[PBEsol] monoclinic Ba1 Bi4 Mg4 Yb1 (C2/m): formation energy = -0.59 eV per atom
[LDA] trigonal Al3 As1 N2 (P3m1): formation energy = -1.05 eV per atom
[PBEsol] InGaAlSb3 (P1), P1 order with 56% unlike pairs: formation energy = -0.09 eV per atom
[PBEsol] tetragonal Cr3 Ga1 Mn1 Sn1 (P4mm): formation energy = 0.09 eV per atom
[PBEsol] tetragonal O2 Sr1 (I4_1/amd): formation energy = -1.22 eV per atom [measured: O2 Sr1 (I4/mmm): formation enthalpy = -153.6 kcal/mol, or -2.22 eV/atom (298 K)]
[vdW-DF-C09] rhombohedral Ag1 P2 V1 (R-3m): formation energy = -0.22 eV per atom
[PBE] ScCu2InO4 (P-3m1): formation energy = -1.74 eV per atom
[PET-OMAD-S (machine-learned potential)] Cd5S4Se (Cm): formation energy = -0.62 eV per atom
[r2SCAN] rhombohedral Cd1 Pb3 S4 (R-3m) (remark: doubtful: it includes the strain energy of another functional's geometry): formation energy = -0.66 eV per atom
[PBE] cubic Ge1 O3 Zr1 (Pm-3m): formation energy = -2.05 eV per atom
[LAK] hexagonal Sb4 Si3 (P6_3/m) (remark: doubtful: it includes the strain energy of another functional's geometry): formation energy = 0.50 eV per atom
[MACE-MPA-0 (machine-learned potential)] trigonal ordered In0.5Ga0.5P0.375As0.625 (P3m1): formation energy = -0.27 eV per atom